## In2Ge2O7 (Fd-3m), As substituting for O (4-fold site), 1 in 28
DFT (r2SCAN) results
net spin moment of the cell: 1 μB
largest spin moment on one atom: 0.275 μB

## zinc-blende MgTe, Zr replacing Mg (Zr_Mg), on 1 of 16 sublattice sites
DFT (LDA) results
net spin moment of the cell: 1.996 μB
largest spin moment on one atom: 1.075 μB

## Cs1 Te3 Y1 Zn1 (Cmcm, #63), Ni replacing Zn (Ni_Zn), on 1 of 6 sublattice sites
DFT (LDA) results
net spin moment of the cell: 1.992 μB
largest spin moment on one atom: 1.033 μB

## Ir1 O4 Rb4 (C2/m, #12), neutral O self-interstitial (O_i), 36-atom supercell
r2SCAN+rVV10 results
net spin moment of the cell: 12 μB
largest spin moment on one atom: 1.347 μB

## rock-salt MgSe (Fm-3m, #225), Hf replacing Mg (Hf_Mg), on 1 of 16 sublattice sites
DFT (r2SCAN) results
remark: doubtful: the moment doesn't fit the electron count, so bands are partly filled on this k-mesh
net spin moment of the cell: 1.773 μB
largest spin moment on one atom: 0.947 μB

## C1 F1 Fr1 O3 Pb1 (P-6m2, #187), neutral vacant Fr site (Va_Fr), 28-atom supercell
DD-RSH-CAM results
remark: doubtful
net spin moment of the cell: 0.250 μB
largest spin moment on one atom: 0.043 μB

## Mn1 Sb4 Se7 (C2/m, #12), neutral vacant Sb site (Va_Sb) (7-fold site), 36-atom supercell
r2SCANh results
remark: not the ground state
net spin moment of the cell: 12 μB
largest spin moment on one atom: 4.436 μB

## ferroelectric LiTaO3 (R3c, #161), Se replacing Li (Se_Li), on 1 of 8 sublattice sites
optB88-vdW results
net spin moment of the cell: 0.997 μB
largest spin moment on one atom: 0.416 μB

## Pb1 S5 Sr4 (I4/mmm, #139), Sb replacing S (Sb_S) (next to 6 Sr), on 1 of 25 sublattice sites
r2SCAN+rVV10 results
net spin moment of the cell: 1 μB
largest spin moment on one atom: 0.505 μB

## In1 Si1 Te3 (P-31m, #162), Fe replacing In (Fe_In), on 1 of 6 sublattice sites
LDA+SOC results
remark: doubtful: the moment doesn't fit the electron count, so bands are partly filled on this k-mesh
net spin moment of the cell: 3.445 μB
largest spin moment on one atom: 2.957 μB
largest orbital moment on one atom, in size: 0.158 μB

## AgNi2AsO6 (R3), Pb substituting for Ag, 1 in 4
r2SCAN+rVV10 results
net spin moment of the cell: 11 μB
largest spin moment on one atom: 1.612 μB

## RbKAlF5 (Pmmm), O substituting for F (2-fold site), 1 in 20
DFT (r2SCAN) results
net spin moment of the cell: 1 μB
largest spin moment on one atom: 0.781 μB

## Al2 Ga1 N3 (C2/m, #12), neutral vacant N site (Va_N) (site 1 of 4), 48-atom supercell
DFT (PBEsol) results
remark: doubtful
net spin moment of the cell: 0.288 μB
largest spin moment on one atom: 0.033 μB

## Fr1 Hg1 Li1 Se2 (I-4m2, #119), Bi replacing Se (Bi_Se), on 1 of 10 sublattice sites
DFT (r2SCAN) results
net spin moment of the cell: 1 μB
largest spin moment on one atom: 0.368 μB

## double perovskite Sr2CoNbO6 (Fm-3m, #225), neutral vacant Sr site (Va_Sr), 40-atom supercell
DFT (r2SCAN) results
remark: doubtful
net spin moment of the cell: 18 μB

## orthorhombic CaZrO3 (Pnma, #62), Si replacing O (Si_O) (3-fold site), on 1 of 24 sublattice sites
DFT (r2SCAN) results
net spin moment of the cell: 2 μB

## Cd2 S5 Se2 Zn5 (R3m, #160), Sb replacing S (Sb_S) (site 4 of 5), on 1 of 15 sublattice sites
r2SCAN+D3(BJ)-ATM results
net spin moment of the cell: 1 μB
largest spin moment on one atom: 0.255 μB

## ordered Hf0.75Zr0.25O2 (C2/m, #12), neutral vacant Hf site (Va_Hf) (site 2 of 2), 36-atom supercell
DFT (PBEsol) results
net spin moment of the cell: 3.913 μB
largest spin moment on one atom: 0.469 μB

## scheelite-type KReO4, neutral vacant Re site (Va_Re), 24-atom supercell
DFT (PBEsol) results
net spin moment of the cell: 3 μB
largest spin moment on one atom: 0.535 μB

## Li1 O7 P2 Ti1 (P2_1, #4), Ge replacing P (Ge_P) (site 2 of 2), on 1 of 8 sublattice sites
mBEEF results
net spin moment of the cell: 3 μB
largest spin moment on one atom: 0.915 μB

## Mo6 S8 U1 (R-3, #148), Cl replacing S (Cl_S) (3-fold site), x_Cl = 6.25%
HISS results
net spin moment of the cell: 5.006 μB
largest spin moment on one atom: 2.599 μB

## rock-salt ZnO (Fm-3m, #225), vanadium replacing Zn, x_V = 12.5%
DFT (r2SCAN) results
net spin moment of the cell: 2.963 μB
largest spin moment on one atom: 2.377 μB

## Cu2 O8 Ti3 (C2/m, #12), Sb replacing Ti (Sb_Ti) (site 1 of 2), on 1 of 6 sublattice sites
DFT (r2SCAN) results
remark: not the ground state
net spin moment of the cell: 3 μB
largest spin moment on one atom: 0.567 μB

## ordered In0.5Ga0.5N (Cc, #9), Cd replacing In (Cd_In) (site 1 of 2), on 1 of 12 sublattice sites
DFT (r2SCAN) results
remark: doubtful: the moment doesn't fit the electron count, so bands are partly filled on this k-mesh
net spin moment of the cell: 0.529 μB
largest spin moment on one atom: 0.125 μB

## Pb2 S1 Sn1 Te2 (P3m1, #156), Br replacing Te (Br_Te) (next to 6 Pb), on 1 of 8 sublattice sites
r2SCAN+rVV10 results
remark: doubtful
net spin moment of the cell: 0.000 μB
largest spin moment on one atom: 0.000 μB

## inverse trirutile Cr2WO6 (P42/mnm), neutral Cr vacancy, 36-atom cell
DFT (r2SCAN) results
remark: not the ground state
net spin moment of the cell: 18 μB
largest spin moment on one atom: 2.453 μB

## As1 Ga1 Na1 (C2/m, #12), neutral antisite Ga on the As sublattice (Ga_As), 36-atom supercell
hybrid DFT (HSE06) results
remark: doubtful
net spin moment of the cell: 0.250 μB
largest spin moment on one atom: 0.034 μB

## GeI2 (R-3m), Te substituting for I (site 2 of 3), 4.17% Te
optPBE-vdW results
remark: doubtful: the moment doesn't fit the electron count, so bands are partly filled on this k-mesh
net spin moment of the cell: 0.778 μB
largest spin moment on one atom: 0.152 μB

## rhombohedral LaGaO3 (R-3c, #167), Sr replacing La (Sr_La), on 1 of 8 sublattice sites
BLYP results
remark: doubtful
net spin moment of the cell: 0.206 μB
largest spin moment on one atom: 0.013 μB

## Cr1 Ga1 Mn2 (Fm-3m, #225), neutral vacant Mn site (Va_Mn), 32-atom supercell
DFT (PBEsol) results
remark: doubtful: the cell, or its vacuum, may be too small for this result
net spin moment of the cell: 8.872 μB
largest spin moment on one atom: 1.719 μB

## C1 Cs1 (P31m, #157), neutral vacant Cs site (Va_Cs) (site 2 of 2), 36-atom supercell
DFT (PBEsol) results
net spin moment of the cell: 0.998 μB
largest spin moment on one atom: 0.053 μB

## ilmenite-type ZnGeO3 (R-3, #148), W replacing Zn (W_Zn), on 1 of 8 sublattice sites
r2SCAN+D3(BJ) results
remark: doubtful: the moment doesn't fit the electron count, so bands are partly filled on this k-mesh
net spin moment of the cell: 2.964 μB
largest spin moment on one atom: 1.680 μB